Simulation summary

1. low-density amorphous InGaZnO4 (4.75 g/cm³), O atom (bonded to 1 In, 1 Ga and 2 Zn at 1.84 to 2.25 Å), defect-free, melt-quenched sample 6: LAK on r2SCAN geometries (remark: such values missed their lab check; a learned potential made the glass) C_Q (e²qQ/h) of ¹⁷O -2.57 MHz